DFT results

At the harmonic transition-state theory on rev-vdW-DF2 level, the reaction TiCpCl3* → TiCpCl2* + Cl* on Al-terminated Al3Ti(110) (remark: this method missed its lab check on barriers) shows a 200 °C forward rate constant, log10(k/s⁻¹) of 9.0, a 300 °C forward rate constant, log10(k/s⁻¹) of 9.5, a 400 °C forward rate constant, log10(k/s⁻¹) of 9.9, a log₁₀(k_−1/s⁻¹), reverse step, per site with θ = 1 for each reacting adsorbate, T = 300 °C of 2.7 and a log₁₀ of the surface reaction probability per collision from the gas phase at 300 °C of -0.2.
According to harmonic transition-state theory on r2SCAN+rVV10//rev-vdW-DF2, TiCl4* + AlH3* -> AlH3Cl* + TiCl3* on γ-TiAl(110) with Al termination (remark: the same calculation in rev-vdW-DF2 missed its lab check on barriers; the slab's lower magnetic state isn't used) has a log10 of the forward rate constant in site⁻¹ s⁻¹ at 200 °C and unit coverages of 7.8, a log10 of the forward rate constant in site⁻¹ s⁻¹ at 300 °C and unit coverages of 8.7 and a log10 of the forward rate constant in site⁻¹ s⁻¹ at 400 °C and unit coverages of 9.2.
At the harmonic transition-state theory on RPBE//rev-vdW-DF2 level, the H-elimination step cyclo[CH(CH2CH3)CH2CH2CH2CH2CH2]* → cyclo[C(CH2CH3)CH2CH2CH2CH2CH2]* + H* on an Mo(110) slab (remark: the reactant is unbound in this method, so this means little) shows a 200 °C forward rate constant, log10(k/s⁻¹) of -1.8, a 300 °C forward rate constant, log10(k/s⁻¹) of 0.6 and a 400 °C forward rate constant, log10(k/s⁻¹) of 2.3.
At the harmonic transition-state theory on rev-vdW-DF2 level, breakdown of CC(O)CHCO already adsorbed on ruthenium (10-11) into OCCHCO* and adsorbed C (remark: this method missed its lab check on barriers) shows a 200 °C forward rate constant, log10(k/s⁻¹) of 5.3, a 300 °C forward rate constant, log10(k/s⁻¹) of 6.9, a 400 °C forward rate constant, log10(k/s⁻¹) of 8.0 and a log₁₀(k_−1/s⁻¹), reverse step, per site with θ = 1 for each reacting adsorbate, T = 300 °C of -1.0.
According to harmonic transition-state theory on optB88-vdW//rev-vdW-DF2, the reaction SiN(C(CH3)(NCH3))(CH3)* → Me-amd* + Si* on Sc/Si-terminated ScSi(010) (axes c < a < b) (Me-amd: N,N'-dimethylacetamidinate) (remark: the same calculation in rev-vdW-DF2 missed its lab check on barriers; the program warned about an electronic state) has a 200 °C forward rate constant, log10(k/s⁻¹) of 12.1, a 300 °C forward rate constant, log10(k/s⁻¹) of 12.2, a 400 °C forward rate constant, log10(k/s⁻¹) of 12.3 and a log₁₀(k_−1/s⁻¹), reverse step, per site with θ = 1 for each reacting adsorbate, T = 300 °C of 1.7.
According to harmonic transition-state theory on rev-vdW-DF2, CH3N_ads → CH2N_ads + H_ads on aluminum-terminated RuAl(100) (remark: this method missed its lab check on barriers) has a 200 °C forward rate constant, log10(k/s⁻¹) of 8.1, a 300 °C forward rate constant, log10(k/s⁻¹) of 8.9, a 400 °C forward rate constant, log10(k/s⁻¹) of 9.5 and a log₁₀(k_−1/s⁻¹), reverse step, per site with θ = 1 for each reacting adsorbate, T = 300 °C of 10.3.
According to harmonic transition-state theory on r2SCAN+rVV10//rev-vdW-DF2, the bimolecular surface step from Al(CH3CH(CH2)CH3)2* + TaBr5* to Al(CH3CH(CH2)CH3)2Br* + TaBr4* on Al3Ta(110) terminated by Al atoms (remark: the same calculation in rev-vdW-DF2 missed its lab check on barriers; a lower minimum lies just before the saddle) has a log10 of the forward rate constant in site⁻¹ s⁻¹ at 200 °C and unit coverages of 11.2, a log10 of the forward rate constant in site⁻¹ s⁻¹ at 300 °C and unit coverages of 11.3 and a log10 of the forward rate constant in site⁻¹ s⁻¹ at 400 °C and unit coverages of 11.4.
At the harmonic transition-state theory on rev-vdW-DF2 level, CCHCHCHCO* → CCHCHCHC* + O* on Rh(111) (remark: this method missed its lab check on barriers) shows a 200 °C forward rate constant, log10(k/s⁻¹) of -1.0, a 300 °C forward rate constant, log10(k/s⁻¹) of 1.5, a 400 °C forward rate constant, log10(k/s⁻¹) of 3.3 and a log₁₀(k_−1/s⁻¹), reverse step, per site with θ = 1 for each reacting adsorbate, T = 300 °C of -1.5.
According to harmonic transition-state theory on RPBE//rev-vdW-DF2, the reaction SiI3OCH3* → CH3O* + SiI3* on Si-terminated NbSi2(10-12) (remark: the path may rise further; a lower path, on which other bonds change too, may exist; only an estimate, as no saddle converged; further bonds break past the saddle; the reactant is unbound in this method, so this means little) has a 200 °C forward rate constant, log10(k/s⁻¹) of 6.9, a 300 °C forward rate constant, log10(k/s⁻¹) of 8.0 and a 400 °C forward rate constant, log10(k/s⁻¹) of 8.8.
At the harmonic transition-state theory on r2SCAN+rVV10//rev-vdW-DF2 level, MoOCl4* → MoOCl3* + Cl* on the Si-terminated (10-11) surface of hexagonal MoSi2 (remark: the same calculation in rev-vdW-DF2 missed its lab check on barriers; it probably has a faster way to split) shows a 200 °C forward rate constant, log10(k/s⁻¹) of 11.2, a 300 °C forward rate constant, log10(k/s⁻¹) of 11.5, a 400 °C forward rate constant, log10(k/s⁻¹) of 11.7, a log₁₀(k_−1/s⁻¹), reverse step, per site with θ = 1 for each reacting adsorbate, T = 300 °C of 5.2 and a log₁₀ of the surface reaction probability per collision from the gas phase at 300 °C of 0.0.
At the harmonic transition-state theory on r2SCAN+rVV10//rev-vdW-DF2 level, the reaction ring-C6* → chain-C6* on Al/Rh-terminated RhAl(110) (chain-C6: a chain of bare carbon atoms, ring-C6: a ring of bare carbon atoms) (remark: the same calculation in rev-vdW-DF2 missed its lab check on barriers) shows a 200 °C forward rate constant, log10(k/s⁻¹) of 9.4, a 300 °C forward rate constant, log10(k/s⁻¹) of 10.1, a 400 °C forward rate constant, log10(k/s⁻¹) of 10.6 and a base-10 logarithm of the reverse reaction rate constant in s⁻¹ at 300 °C of -6.7.
According to harmonic transition-state theory on RPBE//rev-vdW-DF2, the decomposition of adsorbed MoO2(NH3) to adsorbed MoO2 and NH3 over the Mo/N-terminated (001) surface of β-Mo2N has a 200 °C forward rate constant, log10(k/s⁻¹) of 6.0, a 300 °C forward rate constant, log10(k/s⁻¹) of 7.2 and a 400 °C forward rate constant, log10(k/s⁻¹) of 8.1.
According to harmonic transition-state theory on optB88-vdW//rev-vdW-DF2, the reaction Sc(C2H4)Cp2* → ScCp2* + C2H4* on Al/Sc-terminated Al3Sc(111) (remark: the same calculation in rev-vdW-DF2 missed its lab check on barriers; an earlier saddle may be higher; no saddle was found on the path) has a 200 °C forward rate constant, log10(k/s⁻¹) of 10.8, a 300 °C forward rate constant, log10(k/s⁻¹) of 11.2, a 400 °C forward rate constant, log10(k/s⁻¹) of 11.5 and a log₁₀(k_−1/s⁻¹), reverse step, per site with θ = 1 for each reacting adsorbate, T = 300 °C of 8.6.
According to harmonic transition-state theory on rev-vdW-DF2, CH3CO* → CH2CO* + H* on Co(0001) (remark: this method missed its lab check on barriers) has a 200 °C forward rate constant, log10(k/s⁻¹) of 6.6, a 300 °C forward rate constant, log10(k/s⁻¹) of 7.7, a 400 °C forward rate constant, log10(k/s⁻¹) of 8.4 and a log₁₀(k_−1/s⁻¹), reverse step, per site with θ = 1 for each reacting adsorbate, T = 300 °C of 8.1.
According to harmonic transition-state theory on RPBE//rev-vdW-DF2, the reaction Cu(CF3C(O)CC(CF3)O)(hfac)* → Cu(hfac)* + CF3C(O)CC(CF3)O* on Al-terminated θ-CuAl2(001) (hfac: hexafluoroacetylacetonate) (remark: the saddle has no imaginary mode on a rigid slab; the surface itself rearranges; further bonds break past the saddle) has a 200 °C forward rate constant, log10(k/s⁻¹) of 9.5, a 300 °C forward rate constant, log10(k/s⁻¹) of 10.2, a 400 °C forward rate constant, log10(k/s⁻¹) of 10.6 and a log₁₀(k_−1/s⁻¹), reverse step, per site with θ = 1 for each reacting adsorbate, T = 300 °C of 0.0.
At the harmonic transition-state theory on RPBE//rev-vdW-DF2 level, the reaction CH2CHO* + O* → CH2CO* + OH* on the Ir(111) surface (remark: a lower path, on which other bonds change too, may exist) shows a log10 of the forward rate constant in site⁻¹ s⁻¹ at 200 °C and unit coverages of -0.8, a log10 of the forward rate constant in site⁻¹ s⁻¹ at 300 °C and unit coverages of 1.6, a log10 of the forward rate constant in site⁻¹ s⁻¹ at 400 °C and unit coverages of 3.3 and a log₁₀(k_−1/s⁻¹), reverse step, per site with θ = 1 for each reacting adsorbate, T = 300 °C of 0.7.
According to harmonic transition-state theory on r2SCAN+rVV10//rev-vdW-DF2, the surface reaction Mo(CH3C(CH2)(CH3)N)(ads) → Mo(ads) + CH3C(CH2)(CH3)N(ads) on Mo5Si3(110) (Si termination) (remark: the same calculation in rev-vdW-DF2 missed its lab check on barriers) has a 200 °C forward rate constant, log10(k/s⁻¹) of 1.8, a 300 °C forward rate constant, log10(k/s⁻¹) of 3.6, a 400 °C forward rate constant, log10(k/s⁻¹) of 4.9 and a log₁₀(k_−1/s⁻¹), reverse step, per site with θ = 1 for each reacting adsorbate, T = 300 °C of 8.1.
According to harmonic transition-state theory on RPBE//rev-vdW-DF2, the reaction Ir(cod)* → Ir* + cod* on Al/Ir-terminated IrAl(110) (cod: 1,5-cyclooctadiene) (remark: a much lower path may exist; DFT didn't follow the whole path) has a 200 °C forward rate constant, log10(k/s⁻¹) of -15.8, a 300 °C forward rate constant, log10(k/s⁻¹) of -10.8, a 400 °C forward rate constant, log10(k/s⁻¹) of -7.3 and a log₁₀(k_−1/s⁻¹), reverse step, per site with θ = 1 for each reacting adsorbate, T = 300 °C of 5.5.
According to harmonic transition-state theory on rev-vdW-DF2, the adsorbed-state dissociation Ni(CH3N(CH2)CH2CH2N(CH3)CH3)Cl2* → NiCl2* + CH3N(CH2)CH2CH2N(CH3)CH3* on NiSi(111) terminated by both Ni and Si (remark: this method missed its lab check on barriers; the barrier may be far too high, as the path may not begin at the reactant's lowest pose; no saddle, as the path falls straight to the products) has a 200 °C forward rate constant, log10(k/s⁻¹) of 9.1, a 300 °C forward rate constant, log10(k/s⁻¹) of 9.6, a 400 °C forward rate constant, log10(k/s⁻¹) of 10.0 and a log₁₀(k_−1/s⁻¹), reverse step, per site with θ = 1 for each reacting adsorbate, T = 300 °C of 7.7.
At the harmonic transition-state theory on r2SCAN+rVV10//rev-vdW-DF2 level, NH3* + O* → NH2* + OH* on the N-terminated ε-TaN(10-11) surface (remark: the same calculation in rev-vdW-DF2 missed its lab check on barriers) shows a log10 of the forward rate constant in site⁻¹ s⁻¹ at 200 °C and unit coverages of 3.9, a log10 of the forward rate constant in site⁻¹ s⁻¹ at 300 °C and unit coverages of 5.3, a log10 of the forward rate constant in site⁻¹ s⁻¹ at 400 °C and unit coverages of 6.3 and a log₁₀(k_−1/s⁻¹), reverse step, per site with θ = 1 for each reacting adsorbate, T = 300 °C of 4.5.
At the harmonic transition-state theory on optB88-vdW//rev-vdW-DF2 level, the reaction Ni(acac)2* + H* → Ni(acac)* + Hacac* on Al/Ni-terminated NiAl(110) (Hacac: acetylacetone (enol), acac: acetylacetonate) (remark: the same calculation in rev-vdW-DF2 missed its lab check on barriers; only an estimate, as no saddle converged) shows a log10 of the forward rate constant in site⁻¹ s⁻¹ at 200 °C and unit coverages of 2.4, a log10 of the forward rate constant in site⁻¹ s⁻¹ at 300 °C and unit coverages of 4.1, a log10 of the forward rate constant in site⁻¹ s⁻¹ at 400 °C and unit coverages of 5.4 and a log₁₀(k_−1/s⁻¹), reverse step, per site with θ = 1 for each reacting adsorbate, T = 300 °C of 9.7.
According to harmonic transition-state theory on RPBE//rev-vdW-DF2, the cyclo[CH(SiCl2)CHCHCHCH](a) → cyclo[CH(SiCl)CHCHCHCH](a) + Cl(a) step on a CoSi2(111) slab with Si termination has a 200 °C forward rate constant, log10(k/s⁻¹) of 10.4, a 300 °C forward rate constant, log10(k/s⁻¹) of 10.9, a 400 °C forward rate constant, log10(k/s⁻¹) of 11.3 and a log₁₀(k_−1/s⁻¹), reverse step, per site with θ = 1 for each reacting adsorbate, T = 300 °C of 10.7.
At the harmonic transition-state theory on RPBE//rev-vdW-DF2 level, scission of CH3O* into CH3* and O* on the (100) face of the δ phase of Ni2Si terminated by Ni (axes b < a < c) shows a 200 °C forward rate constant, log10(k/s⁻¹) of -1.3, a 300 °C forward rate constant, log10(k/s⁻¹) of 1.2, a 400 °C forward rate constant, log10(k/s⁻¹) of 2.9 and a log₁₀(k_−1/s⁻¹), reverse step, per site with θ = 1 for each reacting adsorbate, T = 300 °C of -1.5.
According to harmonic transition-state theory on optB88-vdW//rev-vdW-DF2, the reaction Al(Me-amd)(C2H5)* → Al(C2H5)* + Me-amd* on Al/Co-terminated CoAl(110) (Me-amd: N,N'-dimethylacetamidinate) (remark: the same calculation in rev-vdW-DF2 missed its lab check on barriers) has a 200 °C forward rate constant, log10(k/s⁻¹) of 9.3, a 300 °C forward rate constant, log10(k/s⁻¹) of 9.7, a 400 °C forward rate constant, log10(k/s⁻¹) of 10.0 and a log₁₀(k_−1/s⁻¹), reverse step, per site with θ = 1 for each reacting adsorbate, T = 300 °C of 9.4.